{"compound": "ordered Zn2MgIn0.25Ga0.75", "space_group": "P-1", "method": "DFT (LDA)", "remark": "doubtful: it includes the strain energy of another functional's geometry", "energy of mixing from Zn2GaMg and Zn2InMg in the C2/m structure [meV/atom]": 5.737}